Calculated properties

Q: What does GGA-PBE give for the iron nickel aluminum antimonide Fe3Ni3AlSb [Amm2] (biaxial ε∥ = -0.75%, (001) plane)?
A: The magnetic moment is 0.8 μB/atom.

Q: What does GGA-PBE give for the cesium cobalt chloride CsCoCl3 [P63/mmc] (under 1 GPa pressure)?
A: The magnetic moment is 0.6 μB/atom.